First-principles data

| Compound | Symmetry | Case | Method | Remark | Result |
|---|---|---|---|---|---|
| gas-phase ion-pair formation e⁻ + Rh(thd)(CO)2 → Rh(thd)(CO)⁻ + CO⁺ + e⁻ | - | thd: 2,2,6,6-tetramethyl-3,5-heptanedionato | ωB97M-V//ωB97X-D3(BJ) | not checked against measurements | reaction threshold energy from thermochemistry at 0 K 14.73 eV |
| Mg on Ru's site in amorphous Ru50Ta50 | - | mean over sites | RPBE on r2SCAN geometries | not checked against measurements; a learned potential made the glass; only 2 sites gave a value | energy of substitution with Mg and Ru chemical potentials taken from the bulk elements 0.99 eV |
| the gas-phase dissociation RuF(CO)2 → RuF(CO) + CO | - | - | B2GP-PLYP-D3(BJ)//ωB97X-D3(BJ) | not checked against measurements | bond dissociation energy at 0 K 2.45 eV |
| MoCl$_{3}$(a) → MoCl$_{2}$(a) + Cl(a) on the Mo(111) facet | - | - | harmonic transition-state theory on rev-vdW-DF2 | this method missed its lab check on barriers | log10(k$_{f}$/s⁻¹) at 200 °C 10.2; log10(k$_{f}$/s⁻¹) at 300 °C 10.7; log10(k$_{f}$/s⁻¹) at 400 °C 11.0; lg(k$_{rev}$/s⁻¹) at 300 °C, site-normalised, unit coverages 8.5 |
| amorphous In-Zn oxide (In:Zn = 1:3) | - | O atom (neighbours Zn at 1.97 Å (which has 4 O), Zn at 2.00 Å (4 O), Zn at 2.02 Å (5 O), In at 2.11 Å (6 O)), defect-free, quenched sample 1, 1 eV broadening, energy scale calibrated to ZnO's measured peak | r2SCAN with half a core hole | such values missed their lab check; a learned potential made the glass | O K-edge XANES onset energy at σ = 0.25 Mb 531.79 eV; centre of gravity of the oxygen K-edge X-ray absorption spectrum over 528–548 eV 538.83 eV; X-ray absorption peak energy E$_{p}$ (O K edge, 1st of 3 peaks) 535.9 eV; energy of the 2nd of 3 peaks in the O K-edge XANES 537.9 eV; O K-edge absorption peak energy (3rd of 3 peaks) 543.9 eV |
| Zn-site-doped ZnO (P63mc, [B]/([B]+[Zn]) = 6.25%, N_B = 2.6×10²¹ cm⁻³) | - | periodically repeated neutral dopants, lattice constants fixed at the undoped r2SCAN values | r2SCAN meta-GGA | not checked against measurements | average linear lattice strain if the cell were allowed to relax -1.056 %; relative change in lattice parameter c on relaxing the cell -1.234 %; in-plane lattice strain (⊥ c) on relaxing the cell -0.967 %; fractional lattice constant change divided by dopant number density -3.99 Å3; calculated lattice-strain contribution to the doping-induced band gap change 0.050 eV |
| tetragonal MoSi$_{2}$ (molybdenum disilicide) | I4/mmm, No. 139 | oxygen interstitial | RPBE | not checked against measurements | ΔE$_{f}$ relative to the most stable O site (Mo-rich limit set by E$_{f}$ = 0 for a native defect) 1.24 eV; ΔE$_{f}$ relative to the most stable O site (Si-rich limit set by E$_{f}$ = 0 for a native defect) 3.05 eV; defect formation energy relative to the lowest-energy O site, with chemical potentials halfway between their extremes 0.37 eV |
| HF attack on a Si(OSiH$_{3}$)F$_{2}$-OSiH$_{3}$ cluster representing SiO$_{2}$ with Si–O bond rupture in aqueous medium | - | no further explicit waters, etchant at 1 mol/L, associative path | r2SCAN-D4/SMD//B3LYP-D4 | this method missed its lab check | G(reactant complex) − G(separated reactants) at 25 °C 25.4 kJ mol⁻¹; relative Gibbs energy of TS1 (Si-F bond forming and H transfer, 25 °C, separated reactants taken as zero) 99.4 kJ mol⁻¹; Gibbs energy of the addition intermediate at 25 °C measured from the isolated reactants 22.3 kJ mol⁻¹; Gibbs energy at 25 °C of the second transition state, where the silicon–oxygen bond breaks, referenced to infinitely separated reactants 22.3 kJ mol⁻¹; relative Gibbs energy of the post-reaction complex (25 °C, separated reactants as zero) 5.7 kJ mol⁻¹ |
| Si–O bond cleavage in the low-k organosilicate cluster model Si(CH$_{3}$)(OH)$_{2}$–OSiH$_{3}$ by HF$_{2}$⁻ with NH$_{4}$⁺ in aqueous solution | - | 3 additional explicit water molecules, 1 M preassociated etchant, associative pathway | ωB97M-V/SMD//B3LYP-D4 | this method missed its lab check | ΔE$_{elec}$ of the reactant complex vs. separated reactants -41.5 kJ mol⁻¹; electronic energy of the first saddle point (Si–F bond formation) measured from the separated reactants -6.0 kJ mol⁻¹; electronic energy of the intermediate adduct with respect to the isolated reactants -21.9 kJ mol⁻¹; electronic energy of TS2 (Si-O bond cleavage and H transfer) relative to the separated reactants -0.9 kJ mol⁻¹; product complex (PC) electronic energy relative to infinitely separated reactants -60.4 kJ mol⁻¹ |
| ligand redistribution ScCl$_{3}$(g) + SiH(CH$_{3}$)$_{3}$(g) → ScHCl$_{2}$(g) + SiCl(CH$_{3}$)$_{3}$(g) | - | - | CCSD(T)//ωB97X-D3(BJ) | not checked against measurements | molar reaction enthalpy Δ$_{r}$H at T = 298 K 111.7 kJ mol⁻¹ |
| amorphous SiO$_{2}$ with one OH group per six Si atoms (Si$_{36}$O$_{75}$H$_{6}$ model) | - | one triplet O2 molecule, diffusion bottleneck in a single cell, its center 2.37 Å from the closest atom of the guest-free glass, closest contact d(O···O) = 2.64 Å | r2SCAN+rVV10 | not checked against measurements; the glass is a bond-switching model; the search can miss sites where the gas takes an electron or reacts | energy barrier for permeation from the gas phase to the highest saddle point on the most favourable path through the glass 0.11 eV; diffusion barrier (highest point on the lowest-barrier path through the glass, relative to the lowest-energy site) 0.44 eV; zero-point energy correction to the permeation barrier 0.04 eV |
| CH2CHCCH adsorbed on Al/Co-terminated CoAl(110) | - | - | r2SCAN+rVV10//rev-vdW-DF2 | the same calculation in rev-vdW-DF2 missed its lab check; the slab's lower magnetic state isn't used | binding energy to the surface (negative if bound) -3.69 eV; formation energy with CH$_{4}$(g) and H$_{2}$(g) as reference states 3.94 eV |
| the gas-phase reaction GeH3(NEt2) → GeH4 + EtN=CHMe | - | - | PBE0-D3(BJ) | not checked against measurements | ΔH(298 K) of reaction 70.0 kJ mol⁻¹; reaction entropy ΔS$_{r}$ (298 K, 1 bar) 151 J/(mol K) |
| amorphous In-Ga-Zn oxide (In:Ga:Zn = 3:1:1) | - | In atom (with a share of the trapped electrons; neighbours O at 2.15, 2.15 and 2.38 Å; nearest metal In at 3.22 Å; 2.46 Å from the defect) at an O vacancy holding one H (charge -1; as H on metal; the missing O was bonded to 2 In and 1 Ga; nearest metals Ga at 1.9 Å, In at 2.2 Å, In at 2.5 Å, In at 3.5 Å and In at 3.7 Å) | r2SCAN meta-GGA | not checked against measurements; a learned potential made the glass; it may ionize in a larger cell; metals trap two of the electrons, and in HSE06 such forms are almost never as stable as charge +1; without the cell's charged background, about 0.2 eV higher per unit of positive charge; with the core hole its sign may differ | initial-state In 1s core-level binding energy shift relative to the In average in the defect-free film -0.05 eV; initial-state In 1s core-level binding energy shift relative to the same atom in the defect-free structure -0.51 eV |
| cubic C (carbon) | Fd$\bar{3}$m, No. 227 | substitutional ruthenium | DD-RSH-CAM | - | nearest-neighbour distance d$_{NN}$ of Ru (neighbour: C), charge +1 1.81 Å; Ru dopant offset from the lattice site at q = +1 0.03 Å; nearest-neighbour distance d$_{NN}$ of Ru (neighbour: C), charge 0 1.80 Å; Ru dopant offset from the lattice site at q = 0 0.01 Å; nearest-neighbour distance d$_{NN}$ of Ru (neighbour: C), charge -1 1.80 Å; Ru dopant offset from the lattice site at q = -1 0.14 Å |
| amorphous InGaZnO_x (In/Ga/Zn molar ratio 1/3/2) | - | 11 O atoms (those within 4 Å of the defect) at an O vacancy holding one H (charge +1; as H on metal; the missing O was bonded to 2 Ga and 1 Zn; nearest metals Ga at 1.9 Å, Zn at 1.9 Å, Ga at 2.4 Å, Ga at 3.7 Å and Zn at 3.9 Å) | r2SCAN meta-GGA | not checked against measurements; a learned potential made the glass; without the cell's charged background, about 0.2 eV higher per unit of positive charge | average initial-state O 1s BE shift vs. the same atoms in the defect-free cell 0.30 eV |
| Si(110) slab with H atoms on the remaining surface sites | - | band of the antisymmetric deformation of SiH3 bonded to Si (2 modes per cell) at the reacting site after the step Si2H6(g) → Si2H5* + H* (at two bonded surface atoms (bare Ge and bare Ge)), A$_{cell}$ = 1.3 nm² | DFT (PBEsol) | not checked against measurements; the product may have lower forms | IR intensity per cell from the dynamic dipole normal to the surface 41 km/mol |
| the reaction Al(Me-amd)(CH3)* → Al(CH3)* + Me-amd* on Al-terminated θ-CuAl2(001) | - | Me-amd: N,N'-dimethylacetamidinate | r2SCAN+rVV10//rev-vdW-DF2 | the same calculation in rev-vdW-DF2 missed its lab check | activation energy from the adsorbed reactant 0.55 eV |
| interfacial F in the Rh(111)/N-TaN(0001) coincidence interface (N-terminated TaN, WC structure type) | - | substituting for Rh 1.0 Å from the interface plane, one solute atom per 1.00 nm², matched at 16:13 surface cells, rotated by 13.9°, TaN strained by 1.5% and 1.5% | r2SCAN meta-GGA | not checked against measurements; an idealized interface, with no sites tried inside the TaN | ΔE$_{seg}$ (bulk Rh substitutional reference, negative = exothermic segregation) -1.43 eV |
| reaction 2 PtF6(g) + SiH2I2(g) → Pt2Si(s) + 6 F2(g) + H2(g) + I2(g) | - | - | optB88-vdW//rev-vdW-DF2 | this method missed its lab check, putting depositions too far uphill | ΔE$_{elec}$ of reaction 14.85 eV; Gibbs free energy of reaction at 200 °C and 1 bar partial pressure of each gas 11.58 eV; Gibbs free energy of reaction at 300 °C and 1 bar partial pressure of each gas 10.95 eV; Gibbs free energy of reaction at 400 °C and 1 bar partial pressure of each gas 10.32 eV |
| bare W(110) | - | reaction Hf(NMe2)4 → Hf(NMe2)3* + NMe2* (Hf(NMe2)4 = tetrakis(dimethylamido)hafnium) at a full inhibitor layer of benzenethiol (bound by PhSH → C6H5* + S* + ½ H2; 2.0 per nm²), 1.48 nm² cell, gas at 10 Pa | transition-state theory on r2SCAN+rVV10 | not checked against measurements; the inhibitors move aside, over an unknown barrier; the product can fall back, so it assumes a further step that takes 1 s; with estimated vibrations | common logarithm of the net per-site reaction rate in s⁻¹ at 150 °C, competition from other reactions ignored -10.3; common logarithm of the net per-site reaction rate in s⁻¹ at 250 °C, competition from other reactions ignored -10.3; common logarithm of the net per-site reaction rate in s⁻¹ at 350 °C, competition from other reactions ignored -11.7 |
| gaseous TaCl2Br2⁻ | - | triplet, anion of: dibromodichlorotantalum | PBE0-D3(BJ)//ωB97X-D3(BJ) | the singlet is spin-contaminated, so the true gap is probably about twice this | singlet–triplet splitting ΔE$_{ST}$ (singlet minus triplet, no ZPE) 0.27 eV |
| Ti_6/O-TiN(111) (full O layer on the next N sites) | - | lowest-energy structure found, unreacted with the surface | r2SCAN+rVV10 | this method missed its lab check; its magnetic state differs between methods; an idealized termination | cluster binding energy per atom vs. separated adatoms on the surface (positive = bound) -0.81 eV; E/atom above the bulk metal 0.43 eV; binding energy per atom relative to free atoms (positive = bound) 4.44 eV; splitting energy into 3-atom + 3-atom adsorbed clusters -1.18 eV |
| tetragonal YAu$_{2}$Si$_{2}$ | I4/mmm, No. 139 | - | r2SCAN meta-GGA | not checked against measurements | e-ph coupling constant 0.401; λ$_{tr}$ (∥ a) 0.430; transport electron-phonon coupling constant λ$_{tr}$ along c 0.388; ω$_{ln}$ (log-averaged phonon frequency) 12.6 meV |